Computed values

tin replacing one titanium atom 4.2 Å below the silicon-terminated (021) face of C49-TiSi2, a < c < b axis convention / RPBE on rescaled rev-vdW-DF2 geometries (remark: the same calculation in rev-vdW-DF2 missed its lab check on pure metals; the real surface would probably be partly covered by its own adatoms) / substitution energy E_sub (Sn from solid α-Sn, Ti to solid Ti): 5.59 eV
Pt substituting for Ti in amorphous Ru50Ti50, average over sites / PBEsol on r2SCAN geometries (remark: not checked against measurements; a learned potential made the glass; only 1 site gave a value) / substitution energy relative to bulk Pt and bulk Ti: -0.06 eV
substitutional Pd at a lattice site 3.9 Å below the stepped Ru(10-15) surface / BEEF-vdW on rescaled rev-vdW-DF2 geometries (remark: the same calculation in rev-vdW-DF2 missed its lab check on pure metals) / formation energy of substitutional Pd on the Ru site (referenced to the elemental solids): 0.56 eV
Li on Ta's site in amorphous Ta50C25N25, mean over sites / r2SCAN (remark: not checked against measurements; a learned potential made the glass) / substitution energy relative to bulk Li and bulk Ta: 0.63 eV
Sb substituting for Ta in amorphous Ru37Ta37N26, average over sites / PBEsol on r2SCAN geometries (remark: not checked against measurements; a learned potential made the glass; only 2 sites gave a value) / substitution energy relative to bulk Sb and bulk Ta: 2.50 eV
Al(111) with one top-layer Al atom replaced by Pd / RPBE on rescaled rev-vdW-DF2 geometries (remark: the same calculation in rev-vdW-DF2 missed its lab check on pure metals) / formation energy of substitutional Pd on the Al site (referenced to the elemental solids): -1.49 eV / segregation energy relative to the equivalent site 4.7 Å below the surface (negative if this site is favored): -0.04 eV
Rh in place of one Ir atom 2.2 Å below the stepped Ir(211) surface / RPBE on rescaled rev-vdW-DF2 geometries (remark: the same calculation in rev-vdW-DF2 missed its lab check on pure metals) / formation energy of substitutional Rh on the Ir site (referenced to the elemental solids): -0.12 eV / segregation energy relative to the equivalent site 4.6 Å below the surface (negative if this site is favored): -0.05 eV
Pd_Ti in γ-TiAl(110) (Al termination, site depth 4.2 Å), Miller indices in the 4-atom cell setting / r2SCAN+rVV10 on rescaled rev-vdW-DF2 geometries (remark: the same calculation in rev-vdW-DF2 missed its lab check on pure metals; the slab may have a lower magnetic state) / formation energy of substitutional Pd on the Ti site (referenced to the elemental solids): -0.32 eV
substitutional Ir at the Mo site 1.5 Å below the Si-terminated Mo3Si(110) surface / BEEF-vdW on rescaled rev-vdW-DF2 geometries (remark: the same calculation in rev-vdW-DF2 missed its lab check on pure metals) / formation energy of substitutional Ir on the Mo site (referenced to the elemental solids): 0.38 eV / segregation energy relative to the equivalent site 4.1 Å below the surface (negative if this site is favored): -0.33 eV
Ga substituting for Ta in amorphous TaC, average over sites / r2SCAN (remark: not checked against measurements; a learned potential made the glass) / substitution energy relative to bulk Ga and bulk Ta: 2.89 eV
Zr in place of one Cu atom 2.5 Å below the Cu(110) surface / r2SCAN+rVV10 on rescaled rev-vdW-DF2 geometries (remark: the same calculation in rev-vdW-DF2 missed its lab check on pure metals) / formation energy of substitutional Zr on the Cu site (referenced to the elemental solids): 0.34 eV / segregation energy relative to the equivalent site 3.7 Å below the surface (negative if this site is favored): -0.31 eV
Ni/Si-terminated NiSi(010) with one Ni atom 5.0 Å below the surface replaced by Pt, cell edges b₀ < a₀ < c₀ / rev-vdW-DF2 (remark: this method missed its lab check on pure metals) / reaction energy for substituting Pt for Ni, consuming solid Pt and forming ferromagnetic solid Ni: -0.16 eV
Sn substituted for one Si atom 2.7 Å below the Si-terminated hexagonal MoSi2(10-11) surface / RPBE on rescaled rev-vdW-DF2 geometries (remark: the same calculation in rev-vdW-DF2 missed its lab check on pure metals) / substitution energy E_sub (Sn from solid α-Sn, Si to solid Si): 1.98 eV / segregation energy relative to the equivalent site 4.5 Å below the surface (negative if this site is favored): -0.18 eV
substitutional Hf at the Zr site 4.6 Å below the Si-terminated ZrSi2(021) surface, c < a < b setting / r2SCAN+rVV10 on rescaled rev-vdW-DF2 geometries (remark: the same calculation in rev-vdW-DF2 missed its lab check on pure metals) / formation energy of substitutional Hf on the Zr site (referenced to the elemental solids): 0.27 eV
K substituting for Ta in amorphous Ta50Si20N30, average over sites / PBEsol on r2SCAN geometries (remark: not checked against measurements; a learned potential made the glass) / substitution energy relative to bulk K and bulk Ta: 3.80 eV
sulfur replacing one tantalum atom 0.6 Å below the nitrogen-terminated (10-11) face of ε-phase TaN, S displaced from the lattice site after relaxation / BEEF-vdW on rescaled rev-vdW-DF2 geometries (remark: the same calculation in rev-vdW-DF2 missed its lab check on pure metals; metastable, as the impurity lies over 1 eV lower away from the site) / E_f(S_Ta) referenced to H2S(g) − H2(g) and solid Ta: 0.74 eV
Pd in place of one Ta atom in the top plane of the Ta(110) surface / BEEF-vdW on rescaled rev-vdW-DF2 geometries (remark: the same calculation in rev-vdW-DF2 missed its lab check on pure metals) / formation energy of substitutional Pd on the Ta site (referenced to the elemental solids): -1.12 eV / segregation energy relative to the equivalent site 4.6 Å below the surface (negative if this site is favored): -0.50 eV
substitutional H at a lattice site 3.4 Å below the ferromagnetic Ni(100) surface, H at the side of the vacancy, vacancy formation included / rev-vdW-DF2 (remark: this method missed its lab check on pure metals) / substitution energy of H for Ni, H from gaseous ½ H2, Ni returned to ferromagnetic solid Ni: 1.38 eV / segregation energy relative to the equivalent site 5.2 Å below the surface (negative if this site is favored): 0.03 eV
Ga on W's site in amorphous Ta40W35Si25, mean over sites / RPBE on r2SCAN geometries (remark: not checked against measurements; a learned potential made the glass; only 2 sites gave a value) / substitution energy relative to bulk Ga and bulk W: 0.17 eV
Si in place of one Ti atom 0.2 Å below the TiN(100) surface / BEEF-vdW on rescaled rev-vdW-DF2 geometries (remark: the same calculation in rev-vdW-DF2 missed its lab check on pure metals) / formation energy of substitutional Si on the Ti site (referenced to the elemental solids): 3.54 eV